First-principles data

When Zr2NiPb in P21/m is calculated with PBEsol, the Debye characteristic temperature from elastic data is 250.8 K.

When BaSrAlNbO<sub>6</sub> in F-43m is calculated with vdW-DF3-opt1, the Debye characteristic temperature from elastic data is 615.7 K.

When ordered MgS<sub>0.8</sub>Te<sub>0.2</sub> in R3m is calculated with PBEsol, the Debye characteristic temperature from elastic data is 286.8 K.

When MoPt<sub>2</sub>Ni<sub>2</sub> in C2/m is calculated with PBEsol, the Debye characteristic temperature from elastic data is 382.2 K.

We ran PBEsol on B<sub>2</sub>NP in P-4m2 and found that its Debye characteristic temperature from elastic data is 1305 K.

When scandium orthoaluminate (ScAlO<sub>3</sub>) in R3c is calculated with PBEsol, the Debye characteristic temperature from elastic data is 779.8 K.

We ran HSE06 on FrScS2 in P63/mmc and found that its Debye characteristic temperature from elastic data is 265.2 K.

We ran r2SCAN on Zr<sub>3</sub>Au<sub>6</sub>Fe<sub>2</sub>Co in C2/m and found that its Debye characteristic temperature from elastic data is 237.9 K.

When AuAlSiSe<sub>4</sub> in I-4 is calculated with vdW-DF3-opt1, the Debye characteristic temperature from elastic data is 228.1 K.

When TaPdGeSi in Pmn2<sub>1</sub> is calculated with r2SCAN, the Debye characteristic temperature from elastic data is 293.7 K.

When SrAu2GaSn in Imm2 is calculated with r2SCAN, the Debye characteristic temperature from elastic data is 160.5 K.

When MnAlSn in Pnma is calculated with PBEsol, the Debye characteristic temperature from elastic data is 447.5 K.

When KSrSb in P4/nmm is calculated with PBEsol, the Debye characteristic temperature from elastic data is 130.1 K.

When V<sub>4</sub>Cr<sub>2</sub>N<sub>3</sub> in C2 is calculated with r2SCAN, the Debye characteristic temperature from elastic data is 737.8 K.

We ran PBEsol on molybdenum monoarsenide (MoAs) in P-6m2 and found that its Debye characteristic temperature from elastic data is 474.4 K.

We ran LDA on SrSn3Se4 in Pm-3m and found that its Debye characteristic temperature from elastic data is 243.9 K.